Computed values

## PbCsAs (space group No. 160)
TASK results
electron effective mass: 0.28 m0

## SnMgPAs (space group No. 9)
SCAN results
electron effective mass: 0.12 m0

## Nb2GaScO8 (space group No. 2), 2 + 2 superlattice
GGA-PBEsol results
remark: doubtful
electron effective mass: 1.67 m0

## In2SeS (space group No. 31), 2 + 2 superlattice
GGA-PBEsol results
remark: doubtful: it relaxed to a cell whose proportions differ from the given one's by over 8%
electron effective mass: 0.18 m0

## Ga2AsP (space group Pmc21), 1 + 1 superlattice
HSE03 results
electron effective mass: 0.17 m0

## zinc-blende boron phosphide
GGA-PBEsol results
electron effective mass: 0.31 m0
experiment: electron mass 0.67 m_e (zincblende, 300 K)

## scheelite-type calcium molybdate (space group No. 88)
GGA-PBEsol results
electron effective mass: 2.58 m0

## Cs2CAs2 (space group No. 12)
GGA-PBEsol results
remark: doubtful
electron effective mass: 0.84 m0

## BiRh2SbS2 (space group No. 4), 4 + 4 superlattice
r²SCAN results
electron effective mass: 1.62 m0

## CuAgRbCsTe2 (space group No. 156), 1 + 1 superlattice
r²SCAN results
electron effective mass: 0.12 m0

## Mg2CaSb2 (space group No. 139)
r²SCAN results
remark: doubtful: the gap is so narrow that the bands may be inverted
electron effective mass: 0.34 m0

## Bi2HgZnSr2Na2 (space group No. 115), 1 + 1 superlattice
HSE06 results
electron effective mass: 0.18 m0

## CaSrGe2O6 (space group No. 123), 1 + 1 superlattice
HLE17 results
electron effective mass: 0.18 m0

## BiCs2SbTe4 (space group No. 6), 1 + 1 superlattice
PBEsol+D3(BJ) results
electron effective mass: 0.14 m0

## Sn4Pb2S4TeSe (space group No. 8), 2 + 2 superlattice
GGA-PBEsol results
electron effective mass: 0.63 m0

## SnSiO4 (space group No. 65)
GGA-PBEsol results
electron effective mass: 0.27 m0

## Ca2Ba2SeSTe2 (space group No. 2), 2 + 2 superlattice
GGA-PBEsol results
remark: doubtful
electron effective mass: 0.38 m0

## HgBeSiGeAs4 (space group No. 82), 1 + 1 superlattice
r²SCAN results
electron effective mass: 0.23 m0

## PbSnO2 (space group No. 6), 3 + 3 superlattice
LDA results
electron effective mass: 0.33 m0

## SrNa2SeS (space group No. 156), 1 + 1 superlattice
GGA-PBEsol results
electron effective mass: 0.24 m0

## CuLiSrO2 (space group No. 115), 2 + 2 superlattice
GGA-PBEsol results
electron effective mass: 0.39 m0

## SnBaN2 (space group No. 122)
HSE06 results
electron effective mass: 0.30 m0

## ZnMnSr2O2SeS (space group No. 156), 1 + 1 superlattice
r²SCAN results
electron effective mass: 0.23 m0

## Mg2RbCsSb2 (space group No. 99)
r²SCAN results
electron effective mass: 0.30 m0